Computed values

Q: What does HSE06 + transition-state theory with r²SCAN prefactors give for interstitial H in amorphous In-Ga-Zn oxide (In:Ga:Zn = 1:1:2) (162-atom sample no. 7) (remark: a learned potential made the glass; the activation energy is too high, to judge by measurements; corrected for the glass's own relaxation)?
A: The common logarithm of the defect's diffusion coefficient in cm² s⁻¹, charge state +1, 100 °C is -18.4, the common logarithm of the defect's diffusion coefficient in cm² s⁻¹, charge state +1, 200 °C is -14.7, the common logarithm of the defect's diffusion coefficient in cm² s⁻¹, charge state +1, 300 °C is -12.3 and the common logarithm of the defect's diffusion coefficient in cm² s⁻¹, charge state +1, 400 °C is -10.6.

Task: estimate the DD-PBE0 + transition-state theory with r²SCAN prefactors result for O vacancy in amorphous In–Ga–Zn–O with a cation ratio In:Ga:Zn of 2:3:1 (structure 6, 174 atoms per cell) (remark: a learned potential made the glass; not checked against measurements; a lower path may be missing).
Answer: trap-limited defect diffusivity at 100 °C as log10(D in cm²/s), EF at the CBM, trapping in charge state 0 -31.0, trap-limited defect diffusivity at 200 °C as log10(D in cm²/s), EF at the CBM, trapping in charge state 0 -24.6, trap-limited defect diffusivity at 300 °C as log10(D in cm²/s), EF at the CBM, trapping in charge state 0 -20.4 and trap-limited defect diffusivity at 400 °C as log10(D in cm²/s), EF at the CBM, trapping in charge state 0 -17.4

Task: estimate the HISS + transition-state theory with r²SCAN prefactors result for interstitial hydrogen in amorphous gallium zinc oxide (Ga:Zn = 1:2) (structure 4, 156 atoms per cell) (remark: a learned potential made the glass; the activation energy is too high, to judge by measurements).
Answer: common logarithm of the defect's diffusion coefficient in cm² s⁻¹, charge state +1, 100 °C -21.4, common logarithm of the defect's diffusion coefficient in cm² s⁻¹, charge state +1, 200 °C -17.2, common logarithm of the defect's diffusion coefficient in cm² s⁻¹, charge state +1, 300 °C -14.4 and common logarithm of the defect's diffusion coefficient in cm² s⁻¹, charge state +1, 400 °C -12.4

Q: What does DD-PBE0 + transition-state theory with r²SCAN prefactors give for oxygen vacancy (V_O) in a-InGaZnO₄ (structure 7, 168 atoms per cell) (remark: a learned potential made the glass; not checked against measurements; corrected for the glass's own relaxation)?
A: The common logarithm of the defect's diffusion coefficient in cm² s⁻¹, charge state +2, 100 °C is -21.2, the common logarithm of the defect's diffusion coefficient in cm² s⁻¹, charge state +2, 200 °C is -16.8, the common logarithm of the defect's diffusion coefficient in cm² s⁻¹, charge state +2, 300 °C is -14.0 and the common logarithm of the defect's diffusion coefficient in cm² s⁻¹, charge state +2, 400 °C is -12.0.

Task: estimate the r²SCAN + transition-state theory result for missing oxygen atom in amorphous In-Ga oxide with an In-to-Ga atomic ratio of 1:1 (structure 8, 180 atoms per cell) (remark: a learned potential made the glass; not checked against measurements).
Answer: trap-limited defect diffusivity at 100 °C as log10(D in cm²/s), EF at the CBM, trapping in charge state 0 -21.9, trap-limited defect diffusivity at 200 °C as log10(D in cm²/s), EF at the CBM, trapping in charge state 0 -17.4, trap-limited defect diffusivity at 300 °C as log10(D in cm²/s), EF at the CBM, trapping in charge state 0 -14.6 and trap-limited defect diffusivity at 400 °C as log10(D in cm²/s), EF at the CBM, trapping in charge state 0 -12.7

Task: estimate the DD-PBE0 + transition-state theory with r²SCAN prefactors result for interstitial H in amorphous In-Zn oxide (In:Zn = 1:3) (153-atom sample no. 3) (remark: a learned potential made the glass; the activation energy is too high, to judge by measurements).
Answer: common logarithm of the defect's diffusion coefficient in cm² s⁻¹, charge state +1, 100 °C -21.0, common logarithm of the defect's diffusion coefficient in cm² s⁻¹, charge state +1, 200 °C -16.8, common logarithm of the defect's diffusion coefficient in cm² s⁻¹, charge state +1, 300 °C -14.0 and common logarithm of the defect's diffusion coefficient in cm² s⁻¹, charge state +1, 400 °C -12.1

Task: estimate the HSE06 (relaxed in HSE06) + transition-state theory with r²SCAN prefactors result for interstitial hydrogen in amorphous gallium zinc oxide (Ga:Zn = 1:5) (structure 3, 150 atoms per cell) (remark: a learned potential made the glass; the activation energy is too high, to judge by measurements).
Answer: common logarithm of the defect's diffusion coefficient in cm² s⁻¹, charge state +1, 100 °C -14.6, common logarithm of the defect's diffusion coefficient in cm² s⁻¹, charge state +1, 200 °C -11.7, common logarithm of the defect's diffusion coefficient in cm² s⁻¹, charge state +1, 300 °C -10.0 and common logarithm of the defect's diffusion coefficient in cm² s⁻¹, charge state +1, 400 °C -8.8

Task: estimate the r²SCAN + transition-state theory result for missing oxygen atom in amorphous In-Zn oxide with an In-to-Zn atomic ratio of 1:1 (structure 3, 162 atoms per cell) (remark: a learned potential made the glass; not checked against measurements).
Answer: common logarithm of the defect's diffusion coefficient in cm² s⁻¹, charge state +2, 100 °C -13.9, common logarithm of the defect's diffusion coefficient in cm² s⁻¹, charge state +2, 200 °C -11.8, common logarithm of the defect's diffusion coefficient in cm² s⁻¹, charge state +2, 300 °C -10.4 and common logarithm of the defect's diffusion coefficient in cm² s⁻¹, charge state +2, 400 °C -9.4

Task: estimate the HISS + transition-state theory with r²SCAN prefactors result for an O vacancy in amorphous In-Ga-Zn oxide (In:Ga:Zn = 1:2:1) (mean over samples) (remark: a learned potential made the glass; not checked against measurements).
Answer: trap-limited defect diffusivity at 100 °C as log10(D in cm²/s), EF at the CBM, trapping in charge state 0 -30.1, trap-limited defect diffusivity at 200 °C as log10(D in cm²/s), EF at the CBM, trapping in charge state 0 -23.9, trap-limited defect diffusivity at 300 °C as log10(D in cm²/s), EF at the CBM, trapping in charge state 0 -19.9 and trap-limited defect diffusivity at 400 °C as log10(D in cm²/s), EF at the CBM, trapping in charge state 0 -17.0

Task: estimate the HSE06 + transition-state theory with r²SCAN prefactors result for interstitial H in amorphous In2O3 (mean over samples) (remark: a learned potential made the glass; the activation energy is too high, to judge by measurements).
Answer: common logarithm of the defect's diffusion coefficient in cm² s⁻¹, charge state +1, 100 °C -18.2, common logarithm of the defect's diffusion coefficient in cm² s⁻¹, charge state +1, 200 °C -14.7, common logarithm of the defect's diffusion coefficient in cm² s⁻¹, charge state +1, 300 °C -12.4 and common logarithm of the defect's diffusion coefficient in cm² s⁻¹, charge state +1, 400 °C -10.8

Task: estimate the HSE06 (relaxed in HSE06) + transition-state theory with r²SCAN prefactors result for O vacancy in amorphous In–Ga–Zn–O with a cation ratio In:Ga:Zn of 4:2:3 (mean value over samples) (remark: a learned potential made the glass; not checked against measurements).
Answer: trap-limited defect diffusivity at 100 °C as log10(D in cm²/s), EF at the CBM, trapping in charge state 0 -19.9, trap-limited defect diffusivity at 200 °C as log10(D in cm²/s), EF at the CBM, trapping in charge state 0 -15.8, trap-limited defect diffusivity at 300 °C as log10(D in cm²/s), EF at the CBM, trapping in charge state 0 -13.2 and trap-limited defect diffusivity at 400 °C as log10(D in cm²/s), EF at the CBM, trapping in charge state 0 -11.4

Q: What does HSE06 (relaxed in HSE06) + transition-state theory with r²SCAN prefactors give for O vacancy in amorphous In–Ga–Zn–O with a cation ratio In:Ga:Zn of 3:1:2 (structure 5, 168 atoms per cell) (remark: a learned potential made the glass; not checked against measurements; the highest saddle's energy is only estimated)?
A: The trap-limited defect diffusivity at 100 °C as log10(D in cm²/s), EF at the CBM, trapping in charge state 0 is -16.5, the trap-limited defect diffusivity at 200 °C as log10(D in cm²/s), EF at the CBM, trapping in charge state 0 is -13.1, the trap-limited defect diffusivity at 300 °C as log10(D in cm²/s), EF at the CBM, trapping in charge state 0 is -10.9 and the trap-limited defect diffusivity at 400 °C as log10(D in cm²/s), EF at the CBM, trapping in charge state 0 is -9.5.

Task: estimate the HSE06 (relaxed in HSE06) + transition-state theory with r²SCAN prefactors result for an O vacancy in amorphous In-Ga oxide (In:Ga = 1:2) (mean over samples) (remark: a learned potential made the glass; not checked against measurements).
Answer: common logarithm of the defect's diffusion coefficient in cm² s⁻¹, charge state +2, 100 °C -21.0, common logarithm of the defect's diffusion coefficient in cm² s⁻¹, charge state +2, 200 °C -16.7, common logarithm of the defect's diffusion coefficient in cm² s⁻¹, charge state +2, 300 °C -14.0 and common logarithm of the defect's diffusion coefficient in cm² s⁻¹, charge state +2, 400 °C -12.1

Q: What does HSE06 + transition-state theory with r²SCAN prefactors give for H interstitial in amorphous In-Ga-Zn-O (In:Ga:Zn = 1:4:1) (structure 5, 174 atoms per cell) (remark: a learned potential made the glass; the activation energy is too high, to judge by measurements)?
A: The trap-limited defect diffusivity at 300 °C as log10(D in cm²/s), EF at the CBM, trapping in charge state -1 is -14.3.

Task: estimate the HSE06 (relaxed in HSE06) + transition-state theory with r²SCAN prefactors result for O vacancy in amorphous In–Ga–Zn–O with a cation ratio In:Ga:Zn of 2:1:3 (mean value over samples) (remark: a learned potential made the glass; not checked against measurements).
Answer: trap-limited defect diffusivity at 100 °C as log10(D in cm²/s), EF at the CBM, trapping in charge state 0 -20.0, trap-limited defect diffusivity at 200 °C as log10(D in cm²/s), EF at the CBM, trapping in charge state 0 -16.0, trap-limited defect diffusivity at 300 °C as log10(D in cm²/s), EF at the CBM, trapping in charge state 0 -13.5 and trap-limited defect diffusivity at 400 °C as log10(D in cm²/s), EF at the CBM, trapping in charge state 0 -11.7

Q: What does HSE06 (relaxed in HSE06) + transition-state theory with r²SCAN prefactors give for an O vacancy in amorphous In-Ga-Zn oxide (In:Ga:Zn = 1:3:6) (mean over samples) (remark: a learned potential made the glass; not checked against measurements)?
A: The common logarithm of the defect's diffusion coefficient in cm² s⁻¹, charge state +2, 100 °C is -21.7, the common logarithm of the defect's diffusion coefficient in cm² s⁻¹, charge state +2, 200 °C is -17.4, the common logarithm of the defect's diffusion coefficient in cm² s⁻¹, charge state +2, 300 °C is -14.6 and the common logarithm of the defect's diffusion coefficient in cm² s⁻¹, charge state +2, 400 °C is -12.7.